| formula | case | method | remark | result |
|---|---|---|---|---|
| amorphous Al2O3 with 7.2 OH/nm² | reaction PH2(tBu) → PH(tBu)* + H* (PH2(tBu) = (tert-butyl)phosphine), supercell area of 1.11 nm² | ωB97M-V//r2SCAN+rVV10 | r2SCAN+rVV10 missed its lab check on barriers; one patch of a glass that a learned potential made; the slab has a lower form | E_TS − E_IS, with the adsorbed state as initial state (IS) 2.64 eV; TS energy relative to separated reactants 1.69 eV |
| bare Si(100), with buckled dimers (p(2×2)) | reaction N2H4 → NHNH2* + H* (dissociative adsorption), 1.18 nm² cell | r2SCAN+rVV10 | this method missed its lab check on barriers | E(TS) − E(adsorbed reactants) 0.82 eV; E_TS relative to the separated reactants -1.06 eV; reverse activation barrier E_a,r 1.17 eV |